Simulation summary

compound & space group & system & method & remark & result \\
\hline
Al0.25Ga0.75N with Si3N4 films on its polar faces & - & Al atom (bonded to 3 N at 1.92 to 1.93 Å; 0.0 Å from the defect's centre; 0.7 Å into the Al0.25Ga0.75N from the interface at the metal face (0001) of Al0.25Ga0.75N) at an Al dangling bond (backed by three N) (charge 0; spin moment 1 μB; 0.7 Å into the Al0.25Ga0.75N from the interface at the metal face (0001) of Al0.25Ga0.75N) in a stack & r2SCAN ΔSCF on HSE06 geometries & atoms' shifts narrowly missed their lab check; one small model of the interface; the mean of any spin-split line; the frozen core made Al's shifts 12% off in test molecules & Al 2p core-level shift relative to the mean binding energy inside defect-free Al0.25Ga0.75N -0.19 eV \\
alpha-Al2O3 & - & complex formed by a vacant O site and a C-on-Al substitution, charge +3, atom: Al with 5 O at 1.75 to 1.97 Å, 2.1 Å from the defect & HSE06 ΔSCF on r2SCAN geometries & such values missed their lab check, which had only other elements & Al 2p core-level shift relative to the perfect crystal 1.65 eV \\
amorphous HfO2 film with Ti3AlC(001) top and bottom electrodes & - & Al atom (bonded to 1 O at 1.83 Å and 6 Ti at 2.71 to 3.16 Å; in the electrode's outer plane) in a stack & LAK ΔSCF on r2SCAN geometries & atoms' shifts narrowly missed their lab check; one small model of the interface; the stack's own moments are left out; the frozen core made Al's shifts 12% off in test molecules & shift in Al 2p binding energy from its average over the electrode's interior aluminum atoms 0.49 eV \\
amorphous Al2O3 on amorphous InGaZnO4 & - & Al atom (bonded to 6 O at 1.85 to 2.04 Å; 2.5 Å into the amorphous Al2O3 from the interface) in a stack & PBEsol ΔSCF on HSE06 geometries & atoms' shifts narrowly missed their lab check; one small model of the interface; the frozen core made Al's shifts 12% off in test molecules & Al 2p XPS peak shift towards higher binding energy from the average position inside the amorphous Al2O3 -0.18 eV; initial-state component of the aluminum 2p chemical shift from the mean peak position inside the amorphous Al2O3 -0.04 eV; final-state contribution to the Al 2p core-level shift relative to the mean line inside the amorphous Al2O3 -0.14 eV \\
amorphous Al2O3 on amorphous In3GaZn2O8 & - & Al atom (bonded to 5 O at 1.82 to 2.06 Å; 2.3 Å from the defect's centre; 5.5 Å into the amorphous Al2O3 from the interface) at an O vacancy (charge +2; 4.2 Å into the amorphous Al2O3 from the interface) in a stack & PBEsol ΔSCF on HSE06 geometries & atoms' shifts narrowly missed their lab check; one small model of the interface; includes a wider rearrangement of the stack; the frozen core made Al's shifts 12% off in test molecules & ΔBE (Al 2p, same atom, with defect minus without) 0.70 eV; Al 2p binding-energy shift excluding final-state screening, vs. the same atom with no defect 0.60 eV; final-state component of the Al 2p CLS vs. the same atom in the defect-free cell 0.10 eV \\
amorphous Al2O3 on an amorphous SiO2 substrate & - & Al atom (bonded to 4 O at 1.70 to 1.85 Å; 4.4 Å from the defect's centre; 1.2 Å into the amorphous Al2O3 from the interface) at interstitial H (charge +1; 0.4 Å into the amorphous Al2O3 from the interface) in a stack & r2SCAN ΔSCF on HSE06 geometries & atoms' shifts narrowly missed their lab check; one small model of the interface; the frozen core made Al's shifts 12% off in test molecules & Al 2p binding energy shift relative to the average inside the defect-free amorphous Al2O3 0.68 eV \\
2H-AlN & - & Pt-on-Al substitution, charge -3, atom: Al with 4 N at 1.88 to 1.99 Å and 1 Pt at 2.45 Å, 2.4 Å from the defect & HSE06 ΔSCF on r2SCAN geometries & such values missed their lab check, which had only other elements & Al 2p core-level shift relative to the perfect crystal -1.75 eV \\
amorphous ZrO2 on an amorphous Al2O3 substrate & - & Al atom (bonded to 5 O at 1.78 to 1.97 Å; 1.7 Å from the defect's centre; 3.0 Å into the amorphous Al2O3 from the interface) at an O vacancy (charge +2; 3.1 Å into the amorphous Al2O3 from the interface) in a stack & r2SCAN ΔSCF on HSE06 geometries & atoms' shifts narrowly missed their lab check; one small model of the interface; includes a wider rearrangement of the stack; atoms move off their sites; the defect has rebonded away from its first site; the frozen core made Al's shifts 12% off in test molecules & Al 2p binding energy shift relative to the average inside the defect-free amorphous Al2O3 0.96 eV \\
Al2O3 film on a cation-terminated (001) In0.5Ga0.5As substrate & - & Al atom (bonded to 3 O at 1.79 to 1.86 Å and 1 Al at 2.69 Å; 1.6 Å from the defect's centre; 5.4 Å into the amorphous Al2O3 from the interface) at an O vacancy (charge 0; 5.8 Å into the amorphous Al2O3 from the interface) in a stack & PBEsol ΔSCF on HSE06 geometries & atoms' shifts narrowly missed their lab check; one small model of the interface; the alloy is an ordered stand-in; the frozen core made Al's shifts 12% off in test molecules & ΔBE (Al 2p, same atom, with defect minus without) -0.77 eV; Al 2p binding-energy shift excluding final-state screening, vs. the same atom with no defect -0.20 eV; final-state component of the Al 2p CLS vs. the same atom in the defect-free cell -0.57 eV \\
Al2O3 on Al0.25Ga0.75N(0001) & - & Al atom (bonded to 3 O at 1.78 to 1.88 Å and 1 N at 1.89 Å; 3.5 Å from the defect's centre; 0.9 Å into the amorphous Al2O3 from the interface at the N face (000-1) of Al0.25Ga0.75N) at an O vacancy (charge +2; 2.9 Å into the amorphous Al2O3 from the interface at the N face (000-1) of Al0.25Ga0.75N) in a stack & PBEsol ΔSCF on HSE06 geometries & atoms' shifts narrowly missed their lab check; one small model of the interface; the glass has partly ordered; includes a wider rearrangement of the stack; atoms move off their sites; the frozen core made Al's shifts 12% off in test molecules & ΔBE (Al 2p, same atom, with defect minus without) 1.46 eV; Al 2p binding-energy shift excluding final-state screening, vs. the same atom with no defect 1.50 eV; final-state component of the Al 2p CLS vs. the same atom in the defect-free cell -0.04 eV \\
zinc-blende AlAs & F-43m & vacancy of As, charge +1, atom: Al with 3 As at 2.46 Å, 2.4 Å from the defect & HSE06 ΔSCF on r2SCAN geometries & such values missed their lab check, which had only other elements & Al 2p core-level shift relative to the perfect crystal 0.50 eV \\
Mo(110)/a-Al2O3/Mo(110) MIM structure with 6.2 added oxygen atoms per nm² & - & Al atom (bonded to 4 O at 1.72 to 1.83 Å; 5.0 Å into the amorphous Al2O3 from the electrode's outer plane) in a stack & PBEsol ΔSCF on r2SCAN geometries & atoms' shifts narrowly missed their lab check; one small model of the interface; the stack has a lower, rebuilt form; the shift's zero is unsure by a few tenths of an eV; the frozen core made Al's shifts 12% off in test molecules & Al 2p binding energy shift relative to the average in amorphous Al2O3 at 3 to 5.5 Å from the metal -0.20 eV; initial-state Al 2p binding-energy shift, referenced to the average in the a-Al2O3 at 3–5.5 Å from the metal -0.30 eV; screening contribution to the Al 2p binding energy shift relative to the average at 3–5.5 Å from the metal in amorphous Al2O3 0.10 eV \\
rhombohedral LaAlO3 & R-3c & oxygen–lanthanum divacancy, charge -1, atom: Al with 6 O at 1.86 to 1.95 Å, 3.2 Å from the defect & r2SCAN ΔSCF & such values missed their lab check, which had only other elements & Al 2p core-level shift relative to the perfect crystal -0.13 eV; initial-state Al 2p binding-energy shift with respect to the pristine crystal -0.15 eV; final-state term of the Al 2p CLS (referenced to the defect-free bulk) 0.02 eV \\
amorphous HfO2 on amorphous Al2O3 & - & Al atom (bonded to 3 O at 1.81 to 1.84 Å and 1 Hf at 2.90 Å; 1.6 Å from the defect's centre; 1.2 Å into the amorphous Al2O3 from the interface) at an O vacancy (charge 0; 0.5 Å into the amorphous Al2O3 from the interface) in a stack & HSE06 ΔSCF & atoms' shifts narrowly missed their lab check; one small model of the interface; the frozen core made Al's shifts 12% off in test molecules & Al 2p binding energy shift relative to the average inside the defect-free amorphous Al2O3 -1.40 eV \\
InGaZnO4 & P2/m & complex formed by a Si-on-Ga substitution and an Al-on-Ga substitution, Ga and Zn ordered in rows, charge +1, atom: Al with 4 O at 1.74 to 1.80 Å, part of the defect & HSE06 ΔSCF on r2SCAN geometries & such values missed their lab check, which had only other elements & Al 2p core-level binding energy shift relative to substitutional Al on the Ga site in charge state 0 0.04 eV \\
Al2O3/GaN(0001) & - & Al atom (bonded to 5 O at 1.82 to 1.93 Å; 2.3 Å from the defect's centre; 4.2 Å into the amorphous Al2O3 from the interface at the N face (000-1) of GaN) at interstitial H (charge +1; 3.5 Å into the amorphous Al2O3 from the interface at the N face (000-1) of GaN) in a stack & HSE06 ΔSCF & atoms' shifts narrowly missed their lab check; one small model of the interface; the glass has partly ordered; includes a wider rearrangement of the stack; the frozen core made Al's shifts 12% off in test molecules & ΔBE (Al 2p, same atom, with defect minus without) 0.22 eV \\